Simulation summary

crystal, symmetry, method, result
Sc2SbO, Pmmn, "Eliashberg theory (on r2SCAN's linear response, with PBEsol's spin-orbit correction)", "Sommerfeld coefficient γ in r2SCAN, with any correction for spin-orbit coupling 5.19 mJ/(mol K²); superconducting temperature by anisotropic Eliashberg theory in r2SCAN, with any correction for spin-orbit coupling 0.3 K; electron-phonon coupling λ 0.38; superconducting temperature by isotropic Eliashberg theory in r2SCAN, with any correction for spin-orbit coupling 0.2 K; London penetration depth without defects in r2SCAN, with any correction for spin-orbit coupling 69 nm; coherence length without defects in r2SCAN, with any correction for spin-orbit coupling 2124 nm"
CrB-type tantalum monoboride, -, DFT-r2SCAN, energy of formation -0.88 eV per atom